First-principles data

Crystal; Case; Functional; Remark; net charge on the attacked Si by Bader partitioning [e]; net Bader charge on the departing C [e]; QTAIM charge of the molecule's O atom [e]; Bader charge on the transferred H atom [e]
hydrogenated amorphous silicon carbonitride (SiCN:H) with 39% H (modelled as Si36N22C28H54); reaction Si-C + H2O → Si-OH + H-C of one molecule with one Si-C bond, at one 1.85 Å bond picked as typical, with the attacked Si bonded to 1 H, 1 N and 2 C, and the leaving C to 1 H and 3 Si at angles of 106°, 110° and 116° to the bond, with the molecule beside it, before it reacts; r2SCAN+rVV10; the glass is a bond-switching model; 2.83; -2.11; -1.26; 0.61